O3-RhNaO<sub>2</sub> [R-3m, no. 166], temp. 300 K; DFT-r2SCAN; lattice thermal conductivity (a) 54 W/(m K); lattice thermal conductivity (b) 54 W/(m K); lattice thermal conductivity (c) 9.2 W/(m K)
SnCdCu<sub>2</sub>Se<sub>2</sub>S<sub>2</sub> [Fmm2, no. 42], temp. 300 K; DFT-r2SCAN; lattice thermal conductivity 5.0 W/(m K); isotopically pure lattice thermal conductivity 5.1 W/(m K); lattice thermal conductivity in 100 nm grains 2.0 W/(m K); lattice thermal diffusivity 3.0 mm²/s; isochoric heat capacity 1.71 MJ/(m³ K); heat capacity weighted anharmonic linewidth percent of frequency 3.4
Sr<sub>3</sub>P<sub>2</sub>S<sub>8</sub> [R-3c, no. 167], temp. 300 K; r²SCAN+rVV10; lattice thermal conductivity (a) 0.62 W/(m K); lattice thermal conductivity (b) 0.62 W/(m K); lattice thermal conductivity (c) 0.97 W/(m K)
MoCrF<sub>6</sub> [R-3, no. 148], temp. 600 K; r²SCAN+U; lattice thermal conductivity (a) 4.6 W/(m K); lattice thermal conductivity (b) 4.6 W/(m K); lattice thermal conductivity (c) 6.7 W/(m K)
ZnBa<sub>2</sub>SbN [P2<sub>1</sub>/m, no. 11], temp. 300 K; r²SCAN+rVV10; lattice thermal conductivity (a) 2.0 W/(m K); lattice thermal conductivity (b) 3.0 W/(m K); lattice thermal conductivity (c) 1.6 W/(m K)
MnRh2Te2Se2 [C2/m], at 600 K; DFT-r2SCAN (remark: metallic, and in good metals electrons carry most of the heat; the lattice part leaves out scattering by electrons, so may be too high); lattice thermal conductivity 1.6 W/(m K); isotopically pure lattice thermal conductivity 1.6 W/(m K); lattice thermal conductivity in 100 nm grains 1.4 W/(m K); lattice thermal diffusivity 0.85 mm²/s; isochoric heat capacity 1.89 MJ/(m³ K); heat capacity weighted anharmonic linewidth percent of frequency 4.2
YBi(PO4)2 [I-4m2], at 600 K; DFT-r2SCAN; lattice thermal conductivity (a) 3.1 W/(m K); lattice thermal conductivity (b) 3.1 W/(m K); lattice thermal conductivity (c) 4.8 W/(m K)
BaSr2AlO4F [I4/mcm], at 300 K; DFT-r2SCAN; lattice thermal conductivity 3.5 W/(m K); isotopically pure lattice thermal conductivity 3.5 W/(m K); lattice thermal conductivity in 100 nm grains 2.6 W/(m K); lattice thermal diffusivity 1.5 mm²/s; isochoric heat capacity 2.30 MJ/(m³ K); heat capacity weighted anharmonic linewidth percent of frequency 2.1
Sr4RuO6 [R-3c], at 600 K; DFT-r2SCAN; lattice thermal conductivity 2.4 W/(m K); isotopically pure lattice thermal conductivity 2.4 W/(m K); lattice thermal conductivity in 100 nm grains 2.0 W/(m K); lattice thermal diffusivity 0.88 mm²/s; isochoric heat capacity 2.68 MJ/(m³ K); heat capacity weighted anharmonic linewidth percent of frequency 4.6
CdMg<sub>5</sub>O<sub>6</sub> [C2/m, no. 12], temp. 600 K; DFT-r2SCAN; lattice thermal conductivity (a) 4.8 W/(m K); lattice thermal conductivity (b) 4.2 W/(m K); lattice thermal conductivity (c) 5.0 W/(m K)
MgZnO2 [Pna21], at 600 K; DFT-r2SCAN; lattice thermal conductivity (a) 11 W/(m K); lattice thermal conductivity (b) 10 W/(m K); lattice thermal conductivity (c) 12 W/(m K)
HfNiCl<sub>6</sub> [P-31c, no. 163], temp. 600 K; r²SCAN+U+rVV10; lattice thermal conductivity (a) 1.4 W/(m K); lattice thermal conductivity (b) 1.4 W/(m K)